Calculated properties

## B2 VRu (No. 221)
DFT-r2SCAN results
current spin polarization (I_maj − I_min)/(I_maj + I_min): 50 %
smallest principal plasma frequency: 6.72 eV
largest plasma energy ħω_p along any direction: 6.72 eV
ρ × λ: 5.8 10⁻¹⁶ Ω m²
ρλ along the best axis: 5.8 10⁻¹⁶ Ω m²
ρ_0λ along the worst transport axis: 5.8 10⁻¹⁶ Ω m²

## SrLa5BiS7 (No. 1)
DFT-r2SCAN results
E_f: -2.3 eV atom⁻¹